{"compound": "ordered W0.5Mo0.5O3", "space_group": "No. 160", "method": "r2SCAN", "formation enthalpy [eV/atom]": -2.2}
{"compound": "Se2S", "space_group": "No. 4", "system": "p-type transport", "method": "HSE06 + spin-orbit coupling", "Seebeck coefficient at 600 K and a carrier concentration of 1e+18 cm⁻³ [μV K⁻¹]": 602, "Seebeck coefficient at 600 K and a carrier concentration of 1e+19 cm⁻³ [μV K⁻¹]": 405, "Seebeck coefficient at 600 K and a carrier concentration of 1e+20 cm⁻³ [μV K⁻¹]": 220, "Seebeck coefficient at 600 K and a carrier concentration of 1e+21 cm⁻³ [μV K⁻¹]": 100}
{"compound": "CsNdTe2", "space_group": "R-3m", "method": "r²SCAN+rVV10 and r²SCAN", "wavenumber of the most intense infrared band [cm^-1]": 102, "integrated IR intensity (strongest peak) [km/mol]": 548, "sum of IR intensities [km/mol]": 663, "highest polar LO phonon frequency [cm^-1]": 160}
{"compound": "YAsS", "space_group": "Pnma", "method": "r2SCAN", "√⟨u²⟩ per Cartesian component for Y at 298 K [angstrom]": 0.075, "√⟨u²⟩ per Cartesian component for As at 298 K [angstrom]": 0.079, "√⟨u²⟩ per Cartesian component for S at 298 K [angstrom]": 0.076}